Computed values

Task: estimate the LAK on r²SCAN geometries result for a Zn atom (bonded to 4 O; 3.82 Å from the defect) at an O vacancy (charge 0; the missing O was bonded to 4 Zn; nearest metals Zn at 1.7 Å, Zn at 1.8 Å, Zn at 2.0 Å, Zn at 3.1 Å and Zn at 3.3 Å) in amorphous Ga-Zn oxide (Ga:Zn = 1:2) (remark: such values missed their lab check; a learned potential made the glass; the sign means little, as η is near 1).
Answer: zinc-67 quadrupolar coupling C_Q 15.8 MHz